KCaSbI<sub>6</sub> (space group P312, no. 149), (11-20) surface plane, 3.9 Å thick
functional: AM05
CBM depth below vacuum: 4.03 eV

SiGe (space group Pnnm), (001) surface, 7.9 Å film, hydrogen-capped
functional: rMS-RPBEl
remark: doubtful: it includes the strain energy of another functional's geometry
γ (relative to bulk and molecular H<sub>2</sub>): 0.171 J/m^2

In<sub>2</sub>Al<sub>3</sub>GaN<sub>6</sub> (space group Pm, no. 6)
functional: DFT (PBEsol)
hole effective mass m<sub>h</sub>* harmonically averaged over directions: 0.988 m_e
ΔE<sub>mix</sub> vs. Pmn21 InGa<sub>2</sub>N<sub>3</sub> and Pmn21 InAl<sub>2</sub>N<sub>3</sub>: -3.753 meV atom⁻¹

PbTe2 (space group Pa-3), (001) surface, 3.8 Å film
functional: r2SCAN+rVV10
remark: doubtful
E<sub>vac</sub> − E<sub>F</sub>: 4.05 eV

Zr3PtNi2Zn3 (space group P-62m)
functional: DFT (PBEsol)
bulk modulus K: 152 GPa

ordered LiBa<sub>0.5</sub>Ca<sub>0.5</sub>P (space group P-3m1, no. 164)
functional: DFT (r2SCAN)
lattice parameter a: 4.421 Å
unit-cell parameter c: 7.825 Å

Fe2HfSi2 (space group Pbcm), (010) surface, 13.9 Å film
functional: optB86b-vdW
total magnetic moment per atom: 0.18 μB per atom

BaWO4 (space group C2/c), Mo substituting for W, 1 in 4
functional: HSE06@PBE
calculated maximum gap around the Fermi energy: 6.035 eV
calculated ε(lowest unoccupied) − ε(highest occupied): 6.035 eV

RhCu<sub>2</sub>Al<sub>3</sub> (space group P4/mmm, no. 123), (101) surface plane, 11.4 Å thick
functional: DFT (PBEsol)
calculated bandgap energy: 0.00 eV

YCoGe<sub>2</sub> (space group Cmcm, no. 63), (100) surface plane, 4.1 Å thick
functional: DFT-LDA
DOS within ~0.2 eV of E<sub>F</sub>: 0.680 states/eV per atom

La3LuO6 (space group Pm), neutral La vacancy (site 1 of 3), 30-atom cell
functional: DD-r2SCANH
calculated ε(lowest unoccupied) − ε(highest occupied): 3.153 eV
net spin magnetic moment per cell: 1 μB
largest atomic spin magnetic moment: 0.605 μB

PbSi<sub>2</sub>Ge<sub>3</sub> (space group C222<sub>1</sub>, no. 20)
functional: DFT (r2SCAN)
bulk modulus K: 67 GPa